| Formula | System | Functional | Remark | Segregation energy at the most stable site, relative to a substitutional site in bulk Ru (negative = favorable segregation) [eV] |
|---|---|---|---|---|
| hcp Ru Σ7 (0001) twist grain boundary containing Zr | one segregated atom for every 1.33 nm² of boundary | r²SCAN | this method missed its lab check | -0.63 |